Calculated properties

Q: What does LDA give for a Ni3Si4(10-11) slab (R-3m, rhombohedral) (9.3 Å film) (remark: doubtful: it includes the strain energy of another functional's geometry)?
A: The γ_surf is 1.67 J/m2.

Q: What does HSE06 give for a Zn2SrGeSi(100) slab (I4mm, tetragonal) (8.7 Å film) (remark: doubtful: it includes the strain energy of another functional's geometry)?
A: The γ_surf is 0.82 J/m2.

Task: estimate the PET-OMAD-S (machine-learned potential) result for the (010) surface of NbPdSi (Pnma) (7.5 Å film).
Answer: γ_surf 2.46 J/m2

Q: What does MS-PBEl give for a GaYb(110) slab (Pm-3m, cubic) (5.0 Å film) (remark: doubtful: it includes the strain energy of another functional's geometry)?
A: The γ_surf is 0.79 J/m2.

Q: What does HSE06 give for an alpha-niobium subcarbide(010) slab (Pnma, orthorhombic) (7.7 Å film) (remark: doubtful: it includes the strain energy of another functional's geometry)?
A: The γ_surf is 3.38 J/m2.

Task: estimate the PBEsol result for a PdV(100) slab (P4/nmm, tetragonal) (4.6 Å film).
Answer: γ_surf 2.17 J/m2

Q: What does r2SCAN+SOC give for an AlAuCaSr(010) slab (Amm2, orthorhombic) (8.7 Å film) (remark: doubtful: it includes the strain energy of another functional's geometry)?
A: The γ_surf is 0.66 J/m2.

Q: What does LDA give for the (111) surface of Te (Pm-3m) (9.1 Å film)?
A: The γ_surf is 0.55 J/m2.